HZO (space group Pc), substitutional germanium impurity at the hafnium site, polar orthorhombic phase, Hf and Zr in alternate (001) planes, charge +1, spin 1/2, about C1 symmetry, nucleus: Zr with 7 O at 2.01 to 2.39 Å, 2.39 Å from the atom with the most spin
functional: r²SCAN on HSE06 geometries
remark: the isotropic part lacks core polarization; in a test radical the isotropic part was over 25% off the all-electron value
⁹¹Zr anisotropic hyperfine coupling constant b (A∥ = a + 2b): -0.43 MHz

baddeleyite (zirconium oxide), fluorine-hydrogen pair (F$_{\mathrm{i}}$–H$_{\mathrm{i}}$), charge +1, spin 1/2, about C1 symmetry, nucleus: Zr with 7 O at 2.05 to 2.28 Å, 4.29 Å from the atom with the most spin
functional: r²SCAN on HSE06 geometries
remark: the isotropic part lacks core polarization; in a test radical the isotropic part was over 25% off the all-electron value
⁹¹Zr anisotropic hyperfine coupling constant b (A∥ = a + 2b): -3.13 MHz